Calculated properties

- gas-phase reaction Ag(NEtMe) → AgH + MeN=CHMe: transition-state theory on r2SCAN-D4//PBE0-D3(BJ) (remark: not checked against measurements) log10 of the first-order rate coefficient at the high-pressure limit, in s⁻¹, at 200 °C -2.9, log10 of the first-order rate coefficient at the high-pressure limit, in s⁻¹, at 300 °C -0.1, log10 of the first-order rate coefficient at the high-pressure limit, in s⁻¹, at 400 °C 2.0